r²SCAN+rVV10//rev-vdW-DF2 predicts that the CH2C(CH)CH2* + O* → CH2C(C)CH2* + OH* step on the (111) surface of Mo (remark: not checked against measurements) has a ΔE_rxn (species adsorbed separately) of 0.08 eV. r²SCAN+rVV10//rev-vdW-DF2 predicts that the elementary step cyclo[CH2CH2CH2CH2CH2]* → cyclo[CH2CH2CH2CH2CH]* + H* on the Ru(10-11) surface (remark: not checked against measurements) has a ΔE_rxn (species adsorbed separately) of -0.69 eV.